Relaxed structures from a DFT study of the aqueous equilibrium [Zn(C6H5N3)(H2O)5]²⁺ + C6H5N3 ⇌ [Zn(C6H5N3)2(H2O)4]²⁺ + H2O; ligand, in any protonation state: benzotriazole

They can include metastable forms and fragments. Learned potentials proposed many of the starting structures.

A dissolved species (12 C, 18 H, 6 N, 4 O and 1 Zn atoms, charge +2, singlet), relaxed in B3LYP-D4 in a continuum of water:
41
pbc="F F F"
Zn 1.519 -1.611 0.085
C -0.94 0.706 -2.586
C -1.54 1.914 -2.979
C -1.069 3.055 -2.348
C -0.037 3.006 -1.37
C 0.558 1.814 -0.99
C 0.083 0.646 -1.617
N 0.41 -0.68 -1.463
N -0.325 -1.405 -2.256
N -1.13 -0.601 -2.933
H -2.33 1.945 -3.73
H -1.5 4.024 -2.608
H 0.294 3.939 -0.909
H 1.353 1.779 -0.246
C -0.787 1.1 2.507
C -1.978 1.78 2.81
C -3.112 1.334 2.148
C -3.073 0.251 1.227
C -1.898 -0.422 0.935
C -0.737 0.026 1.595
N 0.577 -0.375 1.523
N 1.302 0.364 2.312
N 0.51 1.242 2.908
H -2.002 2.609 3.518
H -4.069 1.826 2.339
H -4 -0.056 0.739
H -1.87 -1.255 0.235
O 3.18 -0.231 -0.057
O 0.043 -3.184 0.19
O 2.55 -2.75 1.608
O 2.685 -2.812 -1.284
H -1.784 -0.995 -3.611
H 0.906 1.91 3.571
H 3.184 0.413 0.671
H 4.048 -0.665 -0.018
H -0.487 -3.258 -0.622
H 0.415 -4.067 0.339
H 2.44 -2.42 2.514
H 3.51 -2.815 1.475
H 2.813 -2.401 -2.155
H 2.289 -3.679 -1.471

A dissolved species (12 C, 16 H, 6 N, 3 O and 1 Zn atoms, charge +2, singlet), relaxed in B3LYP-D4 in a continuum of water:
38
pbc="F F F"
Zn -1.978 0.461 -1.176
C -0.461 -0.363 2.759
C 0.492 -0.189 3.775
C 1.407 0.833 3.575
C 1.381 1.657 2.415
C 0.438 1.486 1.416
C -0.495 0.449 1.606
N -1.529 -0.009 0.828
N -2.108 -1.015 1.417
N -1.492 -1.239 2.565
H 0.507 -0.822 4.663
H 2.175 1.015 4.33
H 2.13 2.446 2.316
H 0.412 2.117 0.527
C 2.178 -0.083 -1.804
C 3.39 -0.75 -1.562
C 3.293 -1.943 -0.863
C 2.043 -2.463 -0.425
C 0.849 -1.806 -0.67
C 0.936 -0.589 -1.371
N -0.018 0.322 -1.76
N 0.548 1.315 -2.387
N 1.849 1.089 -2.425
H 4.344 -0.348 -1.904
H 4.202 -2.506 -0.642
H 2.031 -3.412 0.116
H -0.11 -2.209 -0.344
O -2.655 0.775 -3.172
O -3.416 -1.035 -1.131
O -2.498 2.411 -0.717
H -1.812 -1.996 3.171
H 2.463 1.765 -2.882
H -3.6 0.972 -3.273
H -2.19 1.47 -3.667
H -3.415 -1.662 -1.873
H -3.351 -1.569 -0.318
H -3.144 2.838 -1.302
H -2.795 2.589 0.191

A dissolved species (12 C, 14 H, 6 N, 2 O and 1 Zn atoms, charge +2, singlet), relaxed in B3LYP-D4 in a continuum of water:
35
pbc="F F F"
Zn -0.596 -2.096 0.392
C 2.101 0.359 2.458
C 3.096 1.35 2.491
C 3.514 1.825 1.258
C 2.971 1.34 0.035
C 1.991 0.362 0.005
C 1.56 -0.126 1.251
N 0.62 -1.07 1.598
N 0.559 -1.185 2.897
N 1.432 -0.346 3.419
H 3.508 1.718 3.431
H 4.285 2.597 1.219
H 3.342 1.756 -0.904
H 1.569 -0.012 -0.928
C -1.876 0.527 -2.616
C -2.218 1.808 -3.078
C -2.176 2.82 -2.132
C -1.812 2.577 -0.778
C -1.477 1.312 -0.324
C -1.515 0.278 -1.277
N -1.244 -1.068 -1.19
N -1.413 -1.635 -2.354
N -1.789 -0.703 -3.207
H -2.496 1.988 -4.117
H -2.431 3.839 -2.431
H -1.798 3.417 -0.08
H -1.196 1.119 0.712
O -2.162 -2.705 1.522
O 0.345 -3.745 -0.308
H 1.53 -0.293 4.435
H -1.971 -0.958 -4.18
H -2.798 -3.304 1.095
H -1.947 -3.108 2.381
H -0.081 -4.216 -1.045
H 0.574 -4.424 0.35

A dissolved species (12 C, 18 H, 6 N, 4 O and 1 Zn atoms, charge +2, singlet), relaxed in B3LYP-D4 in a continuum of water:
41
pbc="F F F"
Zn 1.087 1.337 -1.367
C -2.768 0.592 0.422
C -3.581 0.223 1.506
C -2.947 0.139 2.736
C -1.56 0.414 2.891
C -0.762 0.784 1.821
C -1.392 0.869 0.564
N -0.914 1.169 -0.689
N -1.883 1.095 -1.555
N -2.992 0.756 -0.915
H -4.644 0.014 1.381
H -3.526 -0.147 3.616
H -1.116 0.331 3.885
H 0.3 0.995 1.944
C 1.603 -2.15 1.096
C 1.145 -3.37 1.618
C 0.019 -3.903 1.008
C -0.625 -3.257 -0.083
C -0.168 -2.056 -0.599
C 0.969 -1.499 0.017
N 1.662 -0.331 -0.206
N 2.648 -0.24 0.639
N 2.632 -1.311 1.417
H 1.645 -3.861 2.453
H -0.387 -4.849 1.373
H -1.506 -3.728 -0.525
H -0.658 -1.568 -1.439
O 3.064 1.489 -2.224
O 0.666 3.109 -2.552
O 1.608 2.79 0.15
O 0.594 0.17 -3.121
H -3.864 0.653 -1.435
H 3.34 -1.415 2.145
H 3.797 1.214 -1.649
H 3.295 2.384 -2.521
H 0.152 2.928 -3.355
H 0.156 3.782 -2.071
H 1.89 2.418 1.002
H 2.329 3.382 -0.117
H 1.045 0.459 -3.93
H -0.354 0.19 -3.331

A dissolved species with 12 outer waters (12 C, 42 H, 6 N, 16 O and 1 Zn atoms, charge +2, singlet), relaxed in B3LYP-D4 in a continuum of water:
77
pbc="F F F"
Zn 1.068 -0.212 -0.023
C -1.312 2.028 -2.87
C -1.863 3.234 -3.337
C -1.456 4.383 -2.678
C -0.531 4.345 -1.597
C 0.017 3.158 -1.141
C -0.392 1.982 -1.8
N -0.08 0.661 -1.601
N -0.735 -0.062 -2.463
N -1.472 0.723 -3.229
H -2.572 3.257 -4.166
H -1.854 5.35 -2.994
H -0.247 5.284 -1.117
H 0.729 3.13 -0.317
C -1.639 2.131 2.428
C -2.931 2.588 2.741
C -3.958 2.083 1.96
C -3.718 1.153 0.911
C -2.446 0.701 0.606
C -1.39 1.214 1.385
N -0.034 0.994 1.363
N 0.524 1.701 2.302
N -0.405 2.385 2.949
H -3.107 3.297 3.551
H -4.984 2.402 2.155
H -4.569 0.783 0.334
H -2.272 -0.023 -0.188
O 2.703 1.156 -0.357
O -0.265 -1.874 0.477
O 2.327 -1.055 1.543
O 2.052 -1.484 -1.466
H -2.078 0.282 -3.97
H -0.128 3.012 3.741
H 2.965 1.621 0.476
H 3.494 0.622 -0.6
H -0.777 -2.195 -0.301
H 0.319 -2.635 0.719
H 1.89 -1.126 2.434
H 3.128 -0.526 1.675
H 2.026 -1.102 -2.381
H 1.747 -2.42 -1.552
O 1.187 -4.087 -1.579
H 1.362 -4.224 -0.619
H 1.726 -4.737 -2.054
O 3.257 2.315 2.066
H 2.342 2.083 2.347
H 3.838 1.741 2.589
O -1.242 -2.776 -1.973
H -0.425 -3.32 -2.002
H -0.976 -1.878 -2.28
O -1.491 -1.713 2.961
H -1.199 -1.718 2.02
H -2.081 -0.948 3.039
O 1.645 -3.761 1.09
H 1.521 -4.07 2.021
H 2.218 -2.973 1.172
O -2.969 -0.621 -5.074
H -3.886 -0.315 -5.152
H -3.031 -1.548 -4.724
O 1.289 -4.243 3.767
H 1.269 -3.278 3.965
H 2.071 -4.584 4.227
O 4.654 -0.712 -1.035
H 5.067 -1.079 -0.239
H 3.83 -1.233 -1.163
O -3.044 -3.142 -4.018
H -2.708 -3.81 -4.636
H -2.384 -3.116 -3.281
O 1.036 -1.483 3.87
H 0.067 -1.462 3.646
H 1.153 -0.904 4.637
O 0.332 4.051 5.022
H 0.559 3.576 5.838
H 1.123 4.576 4.817
O 2.07 -0.348 -3.933
H 1.26 -0.531 -4.435
H 2.788 -0.673 -4.499
